First-principles data

At the r2SCAN level, Rb4ZnH6 [Cm] shows a zz component of the Zn electric-field-gradient tensor in its principal axis system of -1.95 ×10²¹ V/m², an EFG asymmetry parameter η at the Zn site of 0.32, a modulus of the zinc nuclear quadrupole coupling e²Qq/h of 5.76 MHz and a highest ν_NQR(Zn) of 1.69 MHz.
At the r2SCAN level, Cu3 La1 Pd9 [C2/m] shows a zz component of the La electric-field-gradient tensor in its principal axis system of 0.49 ×10²¹ V/m², an EFG asymmetry parameter η at the La site of 0.20, a modulus of the lanthanum nuclear quadrupole coupling e²Qq/h of 2.43 MHz and a highest ν_NQR(La) of 0.518 MHz.
According to r2SCAN+rVV10, CsNaHfBr6 [P-31c] has a zz component of the Br electric-field-gradient tensor in its principal axis system of 15.8 ×10²¹ V/m², an EFG asymmetry parameter η at the Br site of 0.15, a modulus of the bromine nuclear quadrupole coupling e²Qq/h of 118 MHz and a highest ν_NQR(Br) of 59.2 MHz.
At the r2SCAN+rVV10 level, Ag2HgGeTeSe3 [Cm] shows a zz component of the Ag electric-field-gradient tensor in its principal axis system of -6.14 ×10²¹ V/m², an EFG asymmetry parameter η at the Ag site of 0.55, a zz component of the Ge electric-field-gradient tensor in its principal axis system of -1.13 ×10²¹ V/m², an EFG asymmetry parameter η at the Ge site of 0.63, a modulus of the germanium nuclear quadrupole coupling e²Qq/h of 5.36 MHz and a highest ν_NQR(Ge) of 0.864 MHz.